Calculated properties

According to PBEsol, Pt₂Ni₂GeSi₃ in Pm, no. 6 ((001) biaxial strain, ε∥ = +1.6%, ε⊥ = 0) has a mean distance to the nearest neighbour of 2.351 Å, a shortest distance from Pt to its first shell of neighbours of 2.426 Å and a longest distance from Pt to its first shell of neighbours of 2.954 Å.
At the TASK level, cubic perovskite CsCaBr3 in Pm-3m (remark: doubtful) shows a hole mass (harmonic mean over directions) of 1.593 m_e.
According to PW91, a sheet of BiSb3S6 (-0.8% biaxial strain in its plane) has an ionization potential of 5.76 eV.
According to PBE+U, PbV₂F₈ in I4/mmm, no. 139 has a lattice constant a of 4.997 Å and a lattice constant c of 12.05 Å.
At the PBE level, Pt2Pd2GeSi3 in Pm shows a mean distance from the Pd site to its 10 nearest neighbours of 2.707 Å.
According to GFN1-xTB (tight binding), WMo₃S₅Se₃ in Pm, no. 6 (under uniaxial strain of +2% in the [010] direction) (remark: doubtful: it relaxed to a cell whose proportions differ from the given one's by over 8%) has a theoretical smallest direct gap of 1.359 eV.
At the PET-OMat-S (machine-learned potential) level, ordered Cs₀.₇₅Rb₀.₂₅Cl in Cmmm, no. 65 (ordered, space group Cmmm, 42% unlike pairs) shows an energy relative to the Cmmm order with 33% unlike pairs of 0.686 meV/atom.
At the PBE level, tetragonal dimanganese antimonide in P4/nmm, no. 129 ((001) in-plane biaxial strain of -2.4%) shows a strain normal to the (001) plane of 1.459 %.
According to LDA, Ge2SiN4 in Pm (-1% uniaxial strain along [010]) has a longest distance from Si to its first shell of neighbours of 1.767 Å and a mean transverse strain of 0.211 %.
According to HSE06, a 2D sheet of MoSeTe has a theoretical band gap of 1.77 eV.
At the PBE level, HfCd in P4/nmm (on the lattice of TiCd) shows a mean distance to the nearest neighbour of 2.906 Å and a mean distance from the Hf site to its 12 nearest neighbours of 3.007 Å.
At the r2SCAN+D3(BJ) level, indium monotelluride in P6₃/mmc, no. 194 (lattice fixed to that of InSe) shows a mean distance to the nearest neighbour of 2.716 Å and a mean distance from the Te site to its 3 nearest neighbours of 2.755 Å.
Experimentally, BaSnO3 (Pm-3m) has a smallest direct gap of 3.5 eV (cubic perovskite, approximate). According to PBE0@PBE, cubic barium stannate has a theoretical smallest direct gap of 3.729 eV.
At the r²SCAN level, YSc₂N₃ in C2/m, no. 12 ((100) in-plane biaxial strain of +1%) shows a theoretical smallest direct gap of 0.907 eV.
At the SevenNet-l3i5 (machine-learned potential) level, TiSiC₂ in P6₃mc, no. 186 (under uniaxial strain of -3% in the [11̄00] direction) shows a lowest optical phonon at the zone centre (negative if imaginary) of 80.60 cm⁻¹.
According to PBEsol, LiHg₂ in P6/mmm, no. 191 has a density of states within about 0.2 eV of the Fermi level of 0.300 states/eV per atom, a Drude plasma energy (mean over directions) of 7.101 eV, a Drude plasma energy (in the basal plane) of 6.686 eV, a Drude plasma energy (along c) of 7.865 eV, a resistivity times mean free path, ρλ (mean over directions) of 11.75 10⁻¹⁶ Ω m² and a resistivity times mean free path, ρλ (in the basal plane) of 12.79 10⁻¹⁶ Ω m².